At the transition-state theory on rev-vdW-DF2//r2SCAN+rVV10 level, (cyclopentadienyl)tris(dimethylamido)hafnium adsorbed on a full inhibitor layer of 1,3-dimethylimidazol-2-ylidene (bound by IMe + H* → C5H9N2*; 0.8 per nm²) on amorphous HfO2 with 6.7 OH per nm² (1.19 nm² cell, gas at 10 Pa) (remark: not checked against measurements; it binds more strongly between the inhibitors; one patch of a glass that a learned potential made; with estimated vibrations) shows a log10 of the equilibrium fractional coverage of the molecular (non-dissociated) precursor state at 250 °C, ignoring its reactions of -9.6.
At the transition-state theory on rev-vdW-DF2//r2SCAN+rVV10 level, bis(ethylcyclopentadienyl)ruthenium adsorbed on a full inhibitor layer of butylsilane (bound by SiH3(nBu) → SiC4H10* + H2; 6.3 per nm²), less one molecule per cell, on clean Ru(0001) surface (1.57 nm² periodic slab, gas held at 10 Pa) (remark: not checked against measurements; the reference layer relaxed to a lower form; with estimated vibrations) shows a log10 of the equilibrium fractional coverage of the molecular (non-dissociated) precursor state at 250 °C, ignoring its reactions of -9.5.
At the transition-state theory on r2SCAN+rVV10 level, MoOCl4 adsorbed on (111)-oriented TiN terminated by a full monolayer of NH instead of the next plane of nitrogen (0.93 nm² periodic slab, gas held at 10 Pa) (remark: not checked against measurements; crowded by its periodic images; the adsorbed molecule is an ion) shows a log10 of the equilibrium fractional coverage of the molecular (non-dissociated) precursor state at 250 °C, ignoring its reactions of 0.0.